Calculated properties

Formula  Symmetry  Theory  Remark  Energy of mixing from Ni3Sn4 and Pd3Sn4 in the C2/m structure [meV/atom]
Ni2PdSn4  P1, triclinic  HSE06 hybrid DFT  doubtful: it includes the strain energy of another functional's geometry  13.94